Calculations on an ordered monolayer of the phosphonic acid C2H7O3P (R-PO(OH)2 → RPO3H* + H*, R = ethyl, H* on a surface anion) on bare m-WO₃(001) surface (3.69 molecules per nm², 2 per cell) with rev-vdW-DF2 (remark: this kind of calculation missed its lab check; protons moved, so the layer isn't quite the equation's product) yield a monolayer height, measured from the uncoated surface's highest atom to the molecules' highest atom with H omitted of 2.9 Å. With RPBE on rescaled rev-vdW-DF2 geometries, we obtain for atomic H on the Ni/Si-terminated NiSi(010) surface (axes b < a < c, 1.7 H atoms/nm², most stable site) (remark: the same calculation in rev-vdW-DF2 missed its lab check on pure metals) an energy change per hydrogen atom adsorbed from H₂ gas (negative if energy is released) of -0.33 eV. With r2SCAN meta-GGA, we obtain for a Zn atom (bonded to 4 O; 3.90 Å from the defect) at an O vacancy holding two H (charge +2; as one H on metal and a hydroxyl; the missing O was bonded to 3 In and 1 Zn; nearest metals In at 2.0 Å, In at 2.5 Å, In at 2.6 Å, Zn at 2.6 Å and In at 3.6 Å) in amorphous In-Ga-Zn oxide (In:Ga:Zn = 5:1:3) (remark: such values missed their lab check; a learned potential made the glass) a nuclear quadrupole coupling constant C_Q of ⁶⁷Zn of 24.8 MHz and a η (EFG) of 0.87. With r²SCAN+rVV10, we obtain for Ru 5-atom cluster on α-cristobalite SiO₂(101) with 4.9 F per square nanometre (remark: this method missed its lab check; reactions weren't searched for, so a lower one may exist) an energy of the surface-bond-breaking configuration relative to the lowest-energy intact configuration of -0.62 eV.